DFT results

4H-carborundum, Rh interstitial defect, 4H polytype, charge +1, spin 1, about C3v symmetry, nucleus: Si with 4 C at 1.86 to 1.95 Å and 1 Rh at 2.57 Å, 2.57 Å from the atom with the most spin, mean of 3 alike
functional: PBEsol on HSE06 geometries
remark: the ground state is unsure
local spin population from Voronoi analysis: 0.012 electrons

rearranged form of fluorinated wurtzite ZnO(10-10), with F, recoil ejection of O from the surface, 7.915 eV O recoil perpendicular to and away from the surface, site 1.75 Å below the outermost atom, 4 O–Zn surface bonds, cell area 1.34 nm², 0 K, one run
functional: r²SCAN molecular dynamics
backward pull on the O atom 73.95 fs into the trajectory: 0.23 eV/Å
backward pull on the O atom 94.95 fs into the trajectory: 0.15 eV/Å

reaction H2* + Cl* → HCl* + H* on Si-terminated tetragonal WSi2(112) precovered with 8.0 Cl per nm², periodic surface cell of 1.24 square nanometres
functional: harmonic transition-state theory on rev-vdW-DF2
remark: this method missed its lab check on clean surfaces' barriers; the surface itself rearranges; the layer rearranges into a lower form than its reference; the layer has a lower arrangement that the search missed; the barrier may be too high, as the path starts above the reactants' lowest state; may include a further rebuilding of the surface; DFT didn't follow the whole path
log10 of the forward rate coefficient in s⁻¹ per surface site at 200 °C, for unit coverages of the reactants: -5.6
log10 of the forward rate coefficient in s⁻¹ per surface site at 300 °C, for unit coverages of the reactants: -3.1
log10 of the forward rate coefficient in s⁻¹ per surface site at 400 °C, for unit coverages of the reactants: -1.3

luzonite Ga<sub>0.75</sub>Al<sub>0.25</sub>As (space group P-43m, cubic), Pt dopant on an Al site, atomically ordered alloy
functional: DD-RSH-CAM
remark: spin-orbit coupling matters here, and is left out; less sure for a partly filled d or f shell; a lower state may be missing
trap level E<sub>t</sub> − E<sub>v</sub> (+/0): 0.44 eV
trap depth E<sub>c</sub> − E<sub>t</sub> (+/0): 1.46 eV
trap level E<sub>t</sub> − E<sub>v</sub> (0/−): 0.84 eV
trap depth E<sub>c</sub> − E<sub>t</sub> (0/−): 1.05 eV
trap level E<sub>t</sub> − E<sub>v</sub> (−/2−): 1.38 eV
trap depth E<sub>c</sub> − E<sub>t</sub> (−/2−): 0.51 eV

lead zirconate titanate 50/50 (space group R3m, rhombohedral), Fe dopant on a Zr site
functional: DFT (r2SCAN)
Bader charge on Fe for defect charge state q = +1: 1.94 e
Bader charge on Fe for defect charge state q = -1: 1.81 e
Bader charge on Fe for defect charge state q = -2: 1.48 e

alpha-aluminium oxide (space group R-3c, rhombohedral), O-Hf pair (O<sub>i</sub>–Hf<sub>Al</sub>), charge +2, spin 1/2, about C1 symmetry, nucleus: Al with 6 O at 1.75 to 1.93 Å, 1.78 Å from the atom with the most spin
functional: DD-PBE0 on HSE06 geometries
remark: the isotropic part lacks core polarization
²⁷Al Fermi contact coupling A<sub>iso</sub>: -26.4 MHz
²⁷Al anisotropic hyperfine constant b (A∥ = a + 2b): 1.03 MHz

amorphous H<sub>12</sub>Si<sub>108</sub> (a-Si:H, 10 at.% H), reaction Si-H + NH3 → Si-NH2 + H2 of one molecule with one Si-H bond, at a 1.5 Å bond chosen as representative, where the Si under attack has one H neighbor at 1.50 Å and three Si at 2.33, 2.35 and 2.48 Å, and the leaving H is bound to 1 Si
functional: PBE0-D3(BJ) on r²SCAN+rVV10 geometries
remark: a learned potential made the glass
calculated Γ-point band gap of the cell before the molecule is introduced: 2.23 eV
calculated Γ-point band gap of the product supercell: 2.22 eV

cobalt metal (space group P6<sub>3</sub>/mmc, hexagonal), free-standing wire, 1.52 nm across and running along [2-1-10],, 43 atoms per period
functional: r²SCAN on rescaled PBEsol geometries
remark: a lower magnetic state may have been missed
maximum atomic magnetic moment: 1.99 μ_B
algebraically smallest magnetic moment on any atom (largest moment defined as positive): 1.78 μ_B
Σμ_i over all atoms in the 43-atom cell: 79.94 μ_B